| crystal | space group | system | method | remark | result |
|---|---|---|---|---|---|
| m-phase HfO2(001) on an amorphous SiO2 layer | - | O atom (bonded to 2 Si at 1.61 to 1.62 Å with an angle of 129°; 4.8 Å from the defect's centre; 6.1 Å into the amorphous SiO2 from the interface) at interstitial H (charge -1; 5.2 Å into the amorphous SiO2 from the interface) in a stack | HSE06 ΔSCF | atoms' shifts narrowly missed their lab check; one small model of the interface; includes this model's interface dipole | O 1s XPS chemical shift from the mean line inside the monoclinic HfO2 layer of the defect-free stack 1.08 eV |
| rupture of the Si–N linkage of Si(OH)3–NH2 (a molecular model of silicon nitride) by H3PO4 and H3O⁺ acting together in water | - | 3 further explicit waters, etchant at 1 mol/L, its parts already together, associative path | LC-ωPBE-D3(BJ)/SMD//B3LYP-D4 | this method missed its lab check; ωB97M-V's Si-N barriers are far below those from measured etch rates | overall free-energy barrier ΔG‡ (25 °C, largest climb from the reactants or any earlier minimum) 28.7 kJ mol⁻¹; log10 of the pseudo-first-order Eyring rate constant per bond in s⁻¹ at 25 °C and 1 mol/L preassociated etchant 7.8 |
| wurtzite gallium mononitride | P6_3mc, hexagonal | hydrogen at an interstitial site paired with an iron substitutional on gallium (H_{i}–Fe_{Ga}), charge +1, C3v symmetry, atom: the defect's H, with 1 N and 1 Fe as neighbours | r²SCAN | - | Einstein wavenumber ν̃_E in the stiffest direction with the remaining atoms held fixed 3338 cm^-1; single-atom vibrational frequency along the axis of intermediate stiffness with all other atoms frozen 752 cm^-1; lowest principal Einstein frequency of the atom with the rest of the lattice held fixed 739 cm^-1 |
| InAs (F-43m) with Ge replacing 3.7% of the As atoms (6.6×10²⁰ cm⁻³) | - | periodic array of neutral dopants, at the undoped r2SCAN+rVV10 lattice, no spin-orbit coupling | LAK on r2SCAN geometries | not checked against measurements | εv − εF for the undoped host with a jellium background at matched hole concentration 0.195 eV |
| cubic elemental tantalum | Im-3m, cubic | V_{Ta}-mediated Si_{Ta} diffusion, path: the lowest for long-range travel | RPBE | a rival form or path lies close; the same calculation in PBEsol missed its lab check | ΔP_min, lowest principal value of the transition-state elastic dipole tensor less the orientational average of the ground-state one (P > 0 for expansion) -3.0 eV; ΔP2 (ΔP1 ≤ ΔP2 ≤ ΔP3), principal values of the saddle-point elastic dipole minus the orientation-averaged ground-state dipole, positive = expansive 2.2 eV; maximum eigenvalue of the elastic dipole difference P_saddle − ⟨Pgs⟩, with ⟨ ⟩ the average over orientations (positive = expansive) 3.1 eV |
| gas-phase dissociation AlMe2(OMe)⁺ → AlMe2 + OCH3⁺ (rearranged) | - | - | ωB97M-V//ωB97X-D3(BJ) | not checked against measurements | dissociation energy (T = 0 K) 3.16 eV |
| cubic hafnium(III) nitride | Fm-3m, cubic | randomly distributed Cl_N substitutional defects, 5.8 per 100 lattice sites, or 12% of the N sites, atoms at rest, averaged over directions | PBEsol + Kubo-Greenwood | not checked against measurements | electrical resistivity in the T → 0 limit 32.8 μΩ cm; residual resistivity per unit defect concentration 5.7 μΩ cm per % of sites |
| alpha-aluminum(III) oxide | - | lanthanum substitutional on aluminum (LaAl), charge +2, spin 1, about C1 symmetry, nucleus: O with 3 Al at 1.87 to 1.95 Å, 1 O at 2.12 Å and 1 La at 2.22 Å, 2.12 Å from the atom with the most spin | r2SCAN on HSE06 geometries | in a test radical the isotropic part was over 25% off the all-electron value | isotropic ¹⁷O hyperfine constant A_iso -38.5 MHz; axial component of the ¹⁷O hyperfine tensor, (A∥ − A_iso)/2 -26.7 MHz |
| Al + Kr system (two neutral atoms in free space) | - | lowest electronic state found, head-on collision, by centre-of-mass energy | scalar-relativistic ωB97M-V | not checked against measurements | distance of closest approach at 1 eV 2.351 Å; distance of closest approach at 3 eV 2.000 Å; distance of closest approach at 10 eV 1.640 Å; distance of closest approach at 30 eV 1.334 Å; distance of closest approach at 100 eV 0.995 Å; distance of closest approach at 300 eV 0.722 Å |
| HfO2/SiO2 on a (001)-oriented silicon substrate | - | O atom (bonded to 2 Si at 1.64 Å with an angle of 164°; 2.4 Å into the amorphous SiO2 from the Si/SiO2 interface at the channel's upper face) in a stack | r2SCAN ΔSCF on HSE06 geometries | atoms' shifts narrowly missed their lab check; one small model of the interface | ΔEB(O 1s) relative to the average inside the amorphous SiO2 on the upper channel face 0.11 eV |
| the gas-phase ligand exchange Ti(N(CH3)2)4 + AlH(CH3)2 → TiH(N(CH3)2)3 + Al(N(CH3)2)(CH3)2 | - | - | ωB97X-D3(BJ) | - | ΔrS(298 K, 1 bar) -10.8 J/(mol K); ΔZPVE from reactants to products 5.2 kJ mol⁻¹ |
| monoclinic (P21/c) HfO2 where Gd and Ce occupy 6.25% and 3.12% of the cation sites and compensating vacancies occupy 1.56% of the O sites | - | stress-free, one quasi-random Hf29Gd2CeO63 cell | GGA-PBEsol | not checked against measurements | average ion-clamped dielectric constant ε∞ 5.01 |
| an O vacancy in a stack of amorphous Al2O3 between TaN(001) electrodes with 4.8 more O per nm² | - | 7.8 Å from the electrode's outer plane at interface 2, in the amorphous Al2O3, at a site bonded to 3 Al, 8.0×10¹³ per cm² | LAK | one site in one model; not checked against measurements | E_form (EF = electrode Fermi level, μ referenced to molecular O2) 6.84 eV; oxygen scavenging energy of this site, with the O ending as an interstitial in the electrode interior (negative = favorable) 5.38 eV; segregation energy of this site's O to the nearer interface (negative = segregation favored) 3.71 eV |
| a-In–Ga–Zn–O with cation ratio In:Ga:Zn = 3:1:2 | - | O atom (bonded to 1 In, 1 Ga and 2 Zn; 2.68 Å from the defect) at an O vacancy holding two H (charge +2; as one H on metal and a hydroxyl; the missing O was bonded to 1 In, 1 Ga and 2 Zn; nearest metals Zn at 1.7 Å, Ga at 2.0 Å, Zn at 2.1 Å, In at 3.0 Å and Ga at 3.4 Å) | r²SCAN | not checked against measurements; a learned potential made the glass; includes a lasting rearrangement of the glass; without the cell's charged background, about 0.2 eV higher per unit of positive charge; with the core hole its sign may differ | initial-state O 1s core-level shift (CLS) from the mean O binding energy in the defect-free film 0.50 eV; initial-state ΔBE(O 1s) vs. the same atom without the defect 0.13 eV |
| the gas-phase dissociation ZnEt2(NCMe) → ZnEt(NCMe) + C2H5 | - | NCMe: acetonitrile | r2SCAN-D4//ωB97X-D3(BJ) | not checked against measurements | BDE(0 K) 2.49 eV |
| a-HfO2 (6.7 OH/nm²) | - | reaction O-H* + Ru(cymene)(chd) → O-Ru(cymene)(chd·H)* (Ru(cymene)(chd) = (1,3-cyclohexadiene)(p-cymene)ruthenium), 1.19 nm² cell | r2SCAN+rVV10 | not checked against measurements; one patch of a glass that a learned potential made | energy of the adsorbed products relative to the separated reactants -1.09 eV |
| reaction PHF(g) → PH(g) + F(g) | - | - | PBE0-D3(BJ)//ωB97X-D3(BJ) | not checked against measurements | BDE(0 K) 4.61 eV |
| wurtzite beryllium monoxide | P6_3mc, hexagonal | boron at an interstitial site (B_{i}) | HSE | a lower state may be missing; this method missed its lab check | lowest thermodynamically stable charge state -3 e |
| wurtzite Al0.75Sc0.25N doped with 16.7% Y on the cation sites | - | (0001) film at -3% biaxial strain, one quasi-random Al28Sc12Y8N48 cell, uniform polarization reversal through the layered hexagonal structure | r2SCAN+rVV10 | not checked against measurements | polarization switching barrier 422.1 meV per formula unit; ΔE(reversed − initial), same dopant site occupancy -3.0 meV per formula unit |
| 3C-carborundum | F-43m, cubic | nickel substitutional on silicon (NiSi), charge -1, 3 unpaired electrons, no free-carrier scattering, 1e20 defects/cm³ | HSE06 (partly with r2SCAN force constants) + T-matrix and Boltzmann transport | the same calculation in r2SCAN missed its lab check on dopants that give free carriers; the defect's scattering is probably a little low; leaves out scattering by the defect's spin or reorientation; may not be converged in the phonon mesh; from a small supercell, whose images affect the defect strongly | reduction in lattice thermal conductivity at 300 K 51 %; defect-induced thermal resistivity at 300 K 1.9 m K/kW |
| gas-phase reaction TiCl4(SMe2) → TiCl4 + Me2S | - | - | a collision-limit estimate on CCSD(T)//PBE0-D3(BJ) | not checked against measurements; at the collision or kT/h limit | maximum possible log10 k∞ at 300 °C, k∞ in s⁻¹ 13.1 |
| Rh | Fm-3m | interstitial Cl, under 1 bar each of HCl and H2, if no compound forms | r²SCAN | not checked against measurements; the small cell strains the interstitial, raising its energy | log₁₀ ceq (dissolved Cl atoms per host atom, T = 100 °C) -90.2; log₁₀ ceq (dissolved Cl atoms per host atom, T = 400 °C) -52.5; log₁₀ ceq (dissolved Cl atoms per host atom, T = 800 °C) -34.9 |
| β-trisilicon tetranitride | - | arsenic substitutional on silicon (AsSi), charge -2, spin 1/2, about C1 symmetry, nucleus: As with 2 N at 1.88 to 1.91 Å, part of the defect and with the most spin | DD-PBE0 on HSE06 geometries | this charge is never the stable one | Voronoi spin population of the atom 0.566 electrons |
| CHCCHCCH(ads) → CHCCHCC(ads) + H(ads) on IrAl(110) with mixed Al/Ir termination | - | - | r2SCAN+rVV10//rev-vdW-DF2 | not checked against measurements | reaction energy for separately adsorbed reactants and products 0.01 eV |
| gas-phase electron-impact dissociative ionization e + CrBr4 → CrBr3⁺ + Br + 2e | - | - | CCSD(T)//ωB97X-D3(BJ) | not checked against measurements; some of this molecule's thresholds have a large triples correction; a ground state's spin is unsure | thermochemical onset at 0 K 11.64 eV |
| reaction [AlCl2(H2O)4]⁺(aq) ⇌ [AlCl2(OH)(H2O)3](aq) + H⁺(aq) | - | - | PBE0-D3(BJ)/SMD//B3LYP-D4 with 12 explicit outer waters | the same calculation in ωB97M-V/SMD missed its lab check; the method's mean absolute error on like measurements is 2.2 log units; a structure keeps a stray imaginary mode | acid ionization constant (pK_a) at 25 °C 5.7 |
| monolayer MoS2 | - | one impact of a neutral 5 eV Cl atom, incident along the normal, on a line that passes 1.44 Å from S at the top and 1.89 Å from S at the top, slab at 0 K | r2SCAN molecular dynamics | not checked against measurements; one trajectory, not a mean | kinetic energy of the reflected chlorine atom 1.50 eV; reflected Cl energy as a percentage of its incident energy 30.1 %; polar emission angle of reflected chlorine, measured from the target normal 14 degrees; angular deflection of the scattered chlorine from its initial direction 166 degrees |
| cubic germanium | Fd-3m, cubic | lithium interstitial at an intrinsic-type stacking fault with (111) fault plane, charge +1, relative to its lowest site in the bulk | PBEsol on rescaled r2SCAN geometries (VASP) | not checked against measurements; the reference site may not be converged | E_seg (1.6 Å from the fault midplane, coordinated by 6 Ge) -0.119 eV |
| Si DB with Si_2O backbonding near the Al2O3/Si(001) interface | - | 0.6 Å into the Si from interface 1, the upper (001) face of Si against Al2O3, Fermi level at the VBM of Si, against H2 molecules | HISS | one site in one model; not checked against measurements | formation energy relative to the H-passivated site (q = +1) 0.59 eV; formation energy relative to the H-passivated site (q = 0) 1.26 eV; formation energy relative to the H-passivated site (q = -1) 2.54 eV |
| a free-standing (001) film of 6 cation layers cut from tetragonal (P42/nmc) Hf0.5Zr0.5O2 | - | indexed on a 3.6 × 3.6 × 5.2 Å cell, Hf and Zr in alternate planes, with 4 H2O taken up on each face per 26 Å² cell | r2SCAN+rVV10 | not checked against measurements; the film left that phase as it relaxed, and what it became depends on the search | cation interlayer relaxation Δd_1,2 vs. bulk (counted from the surface inward, top and bottom averaged) 2.0 %; cation interlayer relaxation Δd_2,3 vs. bulk (counted from the surface inward, top and bottom averaged) 1.0 %; cation interlayer relaxation Δd_3,4 vs. bulk (counted from the surface inward, top and bottom averaged) 1.4 % |
| Hf0.5Zr0.5O2 (polar orthorhombic Pca2₁) doped with Ca on 3.12% of the cation sublattice and charge-balanced by vacancies on 1.56% of O sites | - | (001) film at +2% biaxial strain, one quasi-random Zr16Hf15CaO63 cell, uniform polarization reversal through the tetragonal structure | r²SCAN | not checked against measurements; the tetragonal structure is no minimum here, so the path may pass by others | ΔE(reversed − initial), same dopant site occupancy 12.4 meV per formula unit; half the switched polarization along c 39.4 μC/cm2 |
| gas-phase reaction [Ba(NEtMe)2]2 → 2 Ba(NEtMe)2 | - | - | ωB97M-V//PBE0-D3(BJ) | not checked against measurements | Δ_dissH(298 K) 220.1 kJ mol⁻¹; free energy change ΔG for the reaction at 298 K, 1 bar 156 kJ mol⁻¹; free energy change ΔG for the reaction at 500 K, 1 bar 111 kJ mol⁻¹; free energy change ΔG for the reaction at 700 K, 1 bar 67 kJ mol⁻¹ |